Computed values

Li2Se2 in P63/mmc by r2SCAN -> magnetic moment 0.0 μB/atom
Sc2N in I4_1/amd by r2SCAN -> width of the hyperbolic range of photon energy 0.00 eV, chroma C* 1, lightness L* 64, redness a* 1, yellowness b* 0.0, least plasma energy over polarisations 2.22 eV
CuMg2Ac in Cmcm by Eliashberg theory (on r²SCAN's linear response, with PBEsol's spin-orbit correction) -> thermodynamic critical field at 0 K 0 mT
Hf4MgN5 in I4/m by r2SCAN -> formation energy -1.9 eV/atom
IrRuDyBa3O9 in P6_3mc by r2SCAN -> volume 15 Å³/atom
BiAl(BO3)2 in C2 by a fit to the RPA's screening (on r²SCAN's bands) -> inverse range of the screening 1.32 Å⁻¹
Rh6ScGeP3 in P-6 by r2SCAN -> calculated band gap 0.0 eV
TiZnAl2 in P4/mmm by r2SCAN -> resistivity at 300 K 7 μΩ cm